When near-interfacial V_O in an amorphous Al2O3/InGaZn4O7 bilayer, both layers amorphous (2.2 Å into the amorphous InGaZn4O7 from interface 1, at a site bonded to 4 Zn) is calculated with TASK (remark: one site in one model; the glass itself may hold the carrier; a lower structure may be missing; the same calculation in HSE06 missed its lab check), the transition level above valence band of amorphous InGaZn4O7 (+2/0) is 0.90 eV. We ran TASK on a Zn vacancy (V_Zn) near the interface of an a-HfO2 film on a-InGaZn4O7 (2.2 Å into the amorphous InGaZn4O7 from interface 1) (remark: one site in one model; a metastable level in HSE06; the glass itself may hold the carrier; the defect moves or rebonds away from this site; includes a wider rearrangement of the stack; the same calculation in HSE06 missed its lab check) and found that its transition level above valence band of amorphous InGaZn4O7 (+1/0) is 0.41 eV and its transition level above valence band of amorphous InGaZn4O7 (0/-2) is 0.37 eV.